[r²SCAN+rVV10] Si-doped Pca21 HfO2, 6.25% of cation sites, with (010)-layered dopants occupying adjacent cation planes in sequence, unstrained Hf30Si2O64 supercell: average effective coordination number of Si = 4.7, mean bond length around Si = 1.758 Å, average effective coordination number of Hf = 6.5, mean bond length around Hf = 2.118 Å, average effective coordination number of O = 3.1, mean bond length around O = 2.071 Å